* α-Al2O3 [R-3c], Pd on Al's site, charge -2, spin 1/2, about C1 symmetry, nucleus: O with 3 Al at 1.78 to 1.89 Å and 1 Pd at 2.07 Å, 2.07 Å from the atom with the most spin: PBEsol on HSE06 geometries isotropic ¹⁷O hyperfine coupling a -36.5 MHz, axial ¹⁷O hyperfine coupling b (A∥ = a + 2b) -14.1 MHz, quadrupole coupling eQVzz/h of ¹⁷O 1.56 MHz, net spin on the atom (in its Voronoi cell) 0.084 electrons